The reaction MoCl5 → MoCl4* + Cl* at a full inhibitor layer of pivalic acid (bound by tBuCOOH + OH* → C5H9O2* + H2O; 3.6 per nm²), less one molecule per cell, on amorphous Al2O3 with 7.2 OH per nm² (1.11 nm² cell) was studied in rev-vdW-DF2//r²SCAN+rVV10 (remark: not checked against measurements; from a constrained structure, not a true saddle; one patch of a glass that a learned potential made; the constraint may raise the top; the slab has a lower form), where its apparent activation energy relative to the separated reactants equals 0.07 eV, its activation energy from the adsorbed state equals 0.78 eV and its change in transition-state energy on inhibition, inhibited minus uninhibited, most favourable site on each surface equals 1.48 eV.

the reaction Ru(cyclo[CH2CHCHCHCHCH])(PhEt)* → Ru(PhEt)* + cyclo[CH2CHCHCHCHCH]* on Ru(0001) (PhEt: ethylbenzene) was studied in harmonic transition-state theory on optB88-vdW//rev-vdW-DF2 (remark: the same calculation in rev-vdW-DF2 missed its lab check on barriers; the saddle has no imaginary mode on a rigid slab; the barrier may be far too high, as the path may not begin at the reactant's lowest pose; DFT didn't follow the whole path), where its log10 k$_{f}$(200 °C) in s⁻¹ equals 2.5, its log10 k$_{f}$(300 °C) in s⁻¹ equals 4.3, its log10 k$_{f}$(400 °C) in s⁻¹ equals 5.6 and its base-10 logarithm of the per-site reverse rate constant in s⁻¹ at 300 °C and unit coverages equals -4.6.

Sb_Si at the (211) twin boundary in C11b WSi$_{2}$ (on a Si site at a distance of 2.0 Å from the grain boundary plane, 1 solute atom per 0.85 nm² of boundary) was studied in r2SCAN (remark: not checked against measurements), where its E$_{seg}$ vs. substitutional solute in bulk WSi$_{2}$ (E$_{seg}$ < 0: segregation favored) equals 0.02 eV.

Within r²SCAN on r²SCAN+rVV10 geometries, a freestanding Hf$_{0.5}$Zr$_{0.5}$O$_{2}$ membrane with (101) faces and 5 cation layers, derived from the tetragonal P42/nmc polymorph (uncapped, strained -3% along both in-plane axes, Hf and Zr each occupying every other cation plane, face indexed on a 3.6 × 3.6 × 5.2 Å lattice) (remark: not checked against measurements) is found to have a specific surface energy (mean of both faces, relative to the equally strained crystal) of 1.24 J/m2, an energy difference ΔE relative to the undeformed monoclinic (P21/c) bulk crystal of 437.0 meV per cation, an E$_{rel}$ of the parent bulk at equal strain (ref. unstrained bulk m-phase, P21/c) of 107.8 meV per cation and a vacuum level of the positively polarized surface relative to the negatively polarized surface of -0.56 eV.

Ge_2O≡Ge dangling bond near the Ge(001)/Al$_{2}$O$_{3}$ interface (0.3 Å into the Ge from interface 2, the lower (001) face of Ge against Al2O3, total charge 0, reaction: Ge• + H2 → Ge-H + H) was studied in RPBE (remark: one path at one site in one model; the released atom ends up bonded, not free; an end point may not be fully relaxed; the path dips below its start; not checked against measurements), where its ΔE$_{rxn}$ equals 0.45 eV.

Within HSE06-D3//r²SCAN+rVV10, SiMe3Cl adsorbed on amorphous HfO2 with 6.7 F per nm² (coverage 0.84 per nm², intact) (remark: not checked against measurements; one small patch, and a learned potential made the glass; the surface is metastable, as it has a lower form) is found to have a binding energy to the surface (negative if bound) of -1.12 eV.

Within r²SCAN + T-matrix and Boltzmann transport, a F interstitial defect in ZnInGaO$_{4}$ (indium gallium zinc oxide) (R3m, No. 160) (modeled as ordered, net charge -1 per defect, ignoring phonon scattering by free carriers, mean over all directions) (remark: this method missed its lab check on dopants that give free carriers; the defect's scattering is probably a little low; the real, disordered material conducts heat much less well) is found to have a defect concentration n$_{d}$ that lowers κ$_{L}$ by 10% at 300 K of 5.5e+19 per cm³.

single Ag atom on freestanding pristine monolayer InSe (saddle-point geometry for through-sheet diffusion) was studied in r²SCAN+rVV10, where its ΔE$_{def}$(sheet) equals 0.94 eV.

gaseous TiCl2Br2 (name: dibromodichlorotitanium) was studied in ωB97M-V without VV10//ωB97X-D3(BJ) (remark: not checked against measurements), where its mean static electronic polarisability equals 16.2 Å^3.

Within scalar-relativistic r²SCAN, an isolated pair of neutral Si and K atoms (lowest electronic state found) is found to have a HOMO level at 0.45 Å separation of -6.69 eV, a HOMO level at 0.5 Å separation of -6.18 eV, a HOMO level at 0.6 Å separation of -4.21 eV, a HOMO level at 0.7 Å separation of -2.90 eV, a HOMO level at 0.8 Å separation of -3.16 eV and a HOMO level at 0.9 Å separation of -3.35 eV.

Within r²SCAN+rVV10, the etch step (*O)2SiF2 + HF(g) + NH3(g) → (*O)SiF3 + *OH + NH3(g) (HF breaking the Si-O back bond, with NH3 as the proton's relay; once the site has reacted with 1 HF) on F/α-cristobalite SiO$_{2}$(101) at a coverage of 4.9 nm⁻² (1.63 nm² slab model) is found to have a pre-reaction highest occupied energy level of the slab with respect to vacuum of -9.26 eV, a vacuum-referenced lowest unoccupied eigenvalue of the slab prior to the step of -2.27 eV, a highest occupied energy level of the slab relative to vacuum after the reaction step and removal of any gaseous product of -8.97 eV and an E$_{LUMO}$ − E$_{vac}$ of the slab (after the step, any gaseous product desorbed) of -2.22 eV.

electron-impact ion-pair formation from gas-phase SnF(OH)$_{2}$ giving Sn(OH)$_{2}$⁺ and F⁻ was studied in PBE0-D3(BJ)//ωB97X-D3(BJ) (remark: not checked against measurements), where its thermochemical reaction threshold ΔE(0 K) equals 8.98 eV.

AlEt3 adsorbed on β-Si3N4(0001) with 6.0 NH2 and 6.0 NH per nm² (0.67 intact molecules per nm²) was studied in r²SCAN+rVV10, where its Bader net charge on the adsorbed molecule or its fragments equals -0.02 e and its vacuum level shift ΔE$_{vac}$ due to adsorption equals 1.04 eV.

gaseous TiCp(OMe)3 (name: (cyclopentadienyl)trimethoxotitanium) was studied in r²SCAN-D4//ωB97X-D3(BJ) (remark: not checked against measurements), where its vertical IE equals 8.13 eV, its adiabatic IP equals 7.72 eV, its adiabatic electron affinity (AEA) equals 0.27 eV and its vertical detachment energy (VDE) of the anion equals 0.80 eV.

Within B2GP-PLYP-D3(BJ)//ωB97X-D3(BJ), the gas-phase dissociative electron attachment e⁻ + CuH(acac) → CuH + acac⁻ (acac: acetylacetonato) (remark: not checked against measurements) is found to have a thermochemical reaction threshold ΔE(0 K) of -0.69 eV.

An O atom (bonded to H and C, and to Ni of the surface) of intact adsorbed CF3COOH on bare NiSi(010), in the setting Pnma, whose b is the shortest axis (coverage 0.89 per nm²) was studied in RPBE ΔSCF on r²SCAN+rVV10 geometries (remark: its lab check passed, but had no case like this; the thin slab distorts; the surface is metastable, as it has a lower form; at best metastable, as a reacted form is lower), where its O 1s BE (vs. E$_{F}$, one-point calibration to experiment) equals 533.13 eV.

Within DD-PBE0, interstitial O in a non-crystalline In-Ga-Zn mixed oxide (In:Ga:Zn = 3:2:1 by moles of metal) (at a site where it rests at charge 0 as a peroxide ion, with O bonded to Ga at 1.93 Å, In at 2.28 Å, and O bonded to In at 2.25 Å, Fermi level at the conduction band minimum, against ½O2) (remark: a learned potential made the glass; not checked against measurements, and a related check on crystals missed; one site in one model; includes a lasting rearrangement of the glass) is found to have an energy of formation for charge state 0 of 0.68 eV.

Within HSE06 (partly with r²SCAN force constants) + T-matrix and Boltzmann transport, P on O's site in beta-Ga2O3 (C2/m) (threefold (two tetrahedral Ga neighbors) O site, charge -1, P relaxed off the site, no free-carrier scattering, 1e20 defects/cm³) (remark: the same calculation in r2SCAN missed its lab check on dopants that give free carriers; the longest shear waves are probably too slow) is found to have an average phonon-defect relaxation rate 1/τ at 1 THz, mass mismatch only of 0.0034 ns⁻¹.

Within r²SCAN+rVV10, a 2-atom Rh cluster on bare InP(110) (lowest form found, including any reaction with the surface) (remark: an atom lies within the surface; it reacts with the surface, and a lower structure may well be missing) is found to have a d$_{min}$(Rh-Rh) in the cluster of 2.74 Å, a min. distance to a surface phosphorus atom of 2.22 Å, a total Bader charge of the cluster of -0.61 e, a m$_{s}$ of the cluster (Hirshfeld, net) of 0.0 μB and a cluster adhesion energy referenced to the unrelaxed gas-phase cluster in its supported shape (positive means bound) of 9.08 eV.

Within transition-state theory on rev-vdW-DF2//r²SCAN+rVV10, the reaction PH3(g) → PH2* + H* (dissociative adsorption) at the two atoms of one dimer (bare Si and bare Si) on otherwise Cl-covered Si(001) with a (2×1) reconstruction (lateral cell area of 2.36 nm²) (remark: r2SCAN+rVV10 missed its lab check on barriers) is found to have a log10 of the surface reaction rate constant in s⁻¹, starting from the adsorbed state, at 400 °C of 8.1, a log10 of the surface reaction rate constant in s⁻¹, starting from the adsorbed state, at 600 °C of 9.1, a log10 of the surface reaction rate constant in s⁻¹, starting from the adsorbed state, at 800 °C of 9.8 and a log10 of the surface reaction rate constant in s⁻¹, starting from the adsorbed state, at 1000 °C of 10.3.

Within r²SCAN+rVV10, monoclinic (P21/c) HfO2 with Ca on 3.12% of the cation sites and compensating vacancies on 1.56% of the O sites (clamped to the polar phase's (111) plane at -2% biaxial strain, in its own lowest orientation, one quasi-random Hf31CaO63 cell) (remark: not checked against measurements; the monoclinic phase is strongly distorted) is found to have a ⟨ε^S⟩, static relative permittivity of 20.4, a clamped out-of-plane static permittivity, long axis ≈55° and twofold axis ≈55° from the film normal, normal within its acute angle of 19.7, an orientationally averaged ε$_{∞}$ of 4.52, a smallest eigenvalue of the static ε$_{r}$ tensor at zero strain change of 15.0, an intermediate principal static dielectric constant at constant strain of 19.9 and a largest principal low-frequency dielectric constant, clamped (fixed strain) of 26.4.

Within r2SCAN, an O atom (bonded to 1 In and 3 Zn at 1.90 to 2.18 Å) in amorphous InGaZnO_x (In/Ga/Zn molar ratio 2/1/3) (defect-free, melt-quenched sample 1) (remark: such values missed their lab check; a learned potential made the glass) is found to have a nuclear quadrupole coupling constant C_Q of ¹⁷O of 3.09 MHz and an EFG tensor asymmetry of 0.10.

Ge1 Lu1 Pt1 (Pnma, No. 62) (crystal structure from r2SCAN, cell edges b, a, c in order of increasing length) was studied in PBEsol + Boltzmann transport with a constant relaxation time (remark: the same calculation in r2SCAN missed its lab check on Hall coefficients for a constant mean free path; so anisotropic that a polycrystal's value can lie far from the mean), where its weak-field ordinary Hall coefficient at 295 K with the magnetic field along the a axis equals 7.05 ×10⁻¹⁰ m³/C, its ordinary Hall coefficient for B ∥ b and ω$_{cτ}$ ≪ 1 at 295 K (R$_{H}$ < 0 for electrons) equals 0.987 ×10⁻¹⁰ m³/C, its R$_{H}$ (ordinary, B → 0, B ∥ c, T = 295 K, negative if electron-like) equals 3.24 ×10⁻¹⁰ m³/C and its direction-averaged ordinary low-field Hall coefficient R$_{H}$ at 295 K (negative for electrons) equals 3.76 ×10⁻¹⁰ m³/C.

the aqueous equilibrium [Al(SO4)(H2O)5]⁺ + SO4²⁻ ⇌ [Al(SO4)2(H2O)4]⁻ + H2O (ligand, in any protonation state: sulfate) was studied in DLPNO-CCSD(T)/CBS//B3LYP-D4 plus ωB97M-V/SMD solvation with no outer waters (remark: the same calculation in ωB97M-V/SMD missed its lab check; the method's mean absolute error on like measurements is 9.5 log units), where its base-10 logarithm of the binding constant K at 25 °C equals 14.1.